Computed values

1. arsenopyrite-type FeAsTe, spin polarization neglected: DFT-r2SCAN crystal density 7.98 g/cc, cohesive energy per atom 3.38 eV per atom; vs observed: FeAsTe (arsenopyrite type, P21/c): density 7.98 g/cm³ (298 K, X-ray density)
2. BaSn (P2_12_12_1): DFT-PBE magnetic moment 0.00 Bohr magnetons per atom
3. Sr2LuTaO6 (I4/m): DFT-HSE06 computed E_gap 5.46 eV
4. GeO2 (Cmmm): an optimally tuned hybrid (PBE-based) tuned short-range exact-exchange mixing parameter 31.8 %, spread of the Wannier function used for tuning 0.82 Å²
5. NiCo2O4 (Imma): DFT-PBE magnetic moment 0.00 Bohr magnetons per atom; vs observed: NiCo2O4 (spinel, Fd-3m): saturation moment per atom 0.214 μB
6. BaNH (I4mm): G0W0@HSE06 lowest direct HSE06+G0W0 bandgap 3.47 eV, excess of the smallest direct quasiparticle bandgap over the fundamental one in one-shot GW from HSE06 0.00 eV
7. LiScGe2O6 (R-3): DFT-r2SCAN V/N 10.1 Å^3/atom
8. ordered Mg0.75Zn0.25S (I-42m): r2SCANh magnetic moment 0.00 Bohr magnetons per atom